Simulation summary

* α-SnS, Zr_Sn center, 1 in every 16 substituted: rSCAN calculated widest gap in the density of states around E_F 0.732 eV, calculated HOMO-LUMO gap 0.000 eV; vs measured: undoped SnS (Pnma): band gap 1.07 eV
* K2H2VOF5 in C2/c, neutral v_O center, simulation box of 44 atoms: CAM-B3LYP calculated widest gap in the density of states around E_F 7.018 eV, calculated HOMO-LUMO gap 7.018 eV, net μ_spin per cell 8 Bohr magnetons, highest spin magnetic moment among all atomic sites 1.852 Bohr magnetons
* chalcopyrite CuBSe2, P_Cu center, 1 in every 8 substituted: hybrid DFT (HSE06) (remark: doubtful) calculated widest gap in the density of states around E_F 1.633 eV
* BeZnSeTe in R3m, Bi substituting for Se, 1 in 7: hybrid DFT (HSE06) calculated widest gap in the density of states around E_F 1.313 eV, net μ_spin per cell 1 Bohr magnetons, highest spin magnetic moment among all atomic sites 0.280 Bohr magnetons